Calculated properties

## h-boron nitride in P63/mmc
GW (G0W0 from PBE) results
calculated energy band gap: 4.93 eV
experimental value: band gap = 5.95 eV (hexagonal, single crystal, direct, estimated from experiment)